hybrid DFT (HSE06) run on defect complex of an oxygen vacancy and an added nitrogen atom near the a-SiO2/a-InGaZnO4 heterointerface, 0.8 Å deep in a-InGaZnO4, measured from interface 1 (remark: one site in one model; a lower structure may be missing; includes a wider rearrangement of the stack; not checked against measurements) finished: binding energy (positive if bound) relative to a free N atom (charge +2 before and after) = 2.58 eV
HISS run on defect complex of an oxygen vacancy and an added nitrogen atom near the a-Al2O3/a-InGaZn4O7 heterointerface, 0.2 Å deep in a-InGaZn4O7, measured from interface 2 (remark: one site in one model; a lower structure may be missing; includes a wider rearrangement of the stack; not checked against measurements) finished: binding energy (positive if bound) relative to a free N atom (Fermi level at the VBM of amorphous InGaZn4O7) = 5.30 eV, binding energy (positive if bound) relative to a free N atom (Fermi level at mid-gap of amorphous InGaZn4O7) = 3.60 eV